{"compound": "GaBr2I", "space_group": "P-1, No. 2", "system": "at 8 GPa", "method": "HSE06+D3", "remark": "without LO-TO splitting", "highest phonon wavenumber at q = 0 (without LO–TO splitting) [cm⁻¹]": 333}
{"compound": "MgZnO2", "space_group": "C2/c, No. 15", "method": "DFT (PBEsol)", "remark": "without LO-TO splitting", "highest phonon wavenumber at q = 0 (without LO–TO splitting) [cm⁻¹]": 685}
{"compound": "niobium digermanide", "space_group": "I4/mmm, No. 139", "method": "BEEF-vdW", "remark": "without LO-TO splitting", "highest phonon wavenumber at q = 0 (without LO–TO splitting) [cm⁻¹]": 211}
{"compound": "Sr2RuCuSi2", "space_group": "P-4m2, No. 115", "method": "DFT (PBEsol)", "remark": "without LO-TO splitting", "highest phonon wavenumber at q = 0 (without LO–TO splitting) [cm⁻¹]": 364}
{"compound": "LiNbTeO6", "space_group": "R3, No. 146", "method": "PET-OMat-S (machine-learned potential)", "remark": "without LO-TO splitting", "highest phonon wavenumber at q = 0 (without LO–TO splitting) [cm⁻¹]": 842}
{"compound": "Sn7C", "space_group": "Pmm2, No. 25", "system": "-0.75% uniaxial strain along [001]", "method": "DFT (PBEsol)", "remark": "without LO-TO splitting", "highest phonon wavenumber at q = 0 (without LO–TO splitting) [cm⁻¹]": 494}
{"compound": "CsRbSe", "space_group": "P4/nmm, No. 129", "method": "r2SCAN meta-GGA", "remark": "without LO-TO splitting", "highest phonon wavenumber at q = 0 (without LO–TO splitting) [cm⁻¹]": 115}
{"compound": "Sc2TaAsO8", "space_group": "Cmmm, No. 65", "method": "r2SCAN meta-GGA", "remark": "without LO-TO splitting", "highest phonon wavenumber at q = 0 (without LO–TO splitting) [cm⁻¹]": 837}
{"compound": "MgZnSeS", "space_group": "P1, No. 1", "method": "DFT (PBEsol)", "remark": "without LO-TO splitting", "highest phonon wavenumber at q = 0 (without LO–TO splitting) [cm⁻¹]": 350}
{"compound": "In3PAsBi", "space_group": "Imm2, No. 44", "method": "r2SCAN meta-GGA", "remark": "without LO-TO splitting", "highest phonon wavenumber at q = 0 (without LO–TO splitting) [cm⁻¹]": 281}
{"compound": "silver phosphate", "space_group": "P-3m1, No. 164", "system": "+1% uniaxial strain along [11-20]", "method": "DFT (PBEsol)", "remark": "without LO-TO splitting", "highest phonon wavenumber at q = 0 (without LO–TO splitting) [cm⁻¹]": 970}
{"compound": "Ga3BNP3", "space_group": "Cm, No. 8", "method": "DFT (PBEsol)", "remark": "without LO-TO splitting", "highest phonon wavenumber at q = 0 (without LO–TO splitting) [cm⁻¹]": 776}
{"compound": "ScInAuAl", "space_group": "Pmmm", "method": "r2SCAN meta-GGA", "remark": "without LO-TO splitting", "highest phonon wavenumber at q = 0 (without LO–TO splitting) [cm⁻¹]": 285}
{"compound": "indium monotelluride", "space_group": "P-6m2, No. 187", "method": "rVV10", "remark": "without LO-TO splitting", "highest phonon wavenumber at q = 0 (without LO–TO splitting) [cm⁻¹]": 191}
{"compound": "HgCd3S2Te2", "space_group": "P3m1, No. 156", "method": "SevenNet-l3i5 (machine-learned potential)", "remark": "without LO-TO splitting", "highest phonon wavenumber at q = 0 (without LO–TO splitting) [cm⁻¹]": 249}
{"compound": "Sn7Se5Te2", "space_group": "R-3m", "system": "+2.25% shear strain between [11-20] and [0001]", "method": "DFT (PBEsol)", "remark": "without LO-TO splitting", "highest phonon wavenumber at q = 0 (without LO–TO splitting) [cm⁻¹]": 154}